First-principles data

Within r²SCAN, NaMn$_3$N$_4$ in Pm$\bar{3}$m is found to have a magnetic moment per atom of 0.34 μB per atom. GeO2 in P-3m1 was studied in GGA-PBE, where its magnetic moment per atom equals 0.00 μB per atom. Within r²SCAN, Sc$_2$Pt$_3$Zn in Cmmm is found to have an atomic volume of 16.3 A^3/atom. Within GGA-PBE, NaSbS2 in P2/c is found to have a magnetic moment per atom of 0.00 μB per atom. Fe$_5$Al$_4$ in I4/mmm was studied in r²SCAN, where its formation energy from the elements equals -0.18 eV atom⁻¹. In the lab, PbRe2O8 (phase not stated) shows a density of 6.93 g/cm³. Within r²SCANh, lead perrhenate (PbRe$_2$O$_8$) in P$\bar{3}$m1 is found to have a calculated min. direct gap of 5.16 eV, a calculated band gap with SOC of 4.65 eV, a density of 6.14 g/cm3 and a signed distance to the hull of all other phases (positive above) of 32 meV atom⁻¹. Sr$_2$Co$_2$O$_5$ in Cc was studied in r²SCAN, where its density equals 5.17 g/cm3, its signed distance to the hull of all other phases (positive above) equals 31 meV atom⁻¹ and its cohesive energy per atom equals 5.13 eV atom⁻¹. ReCoGa$_4$ in F222 was studied in r²SCAN, where its B$_0$ equals 171 GPa.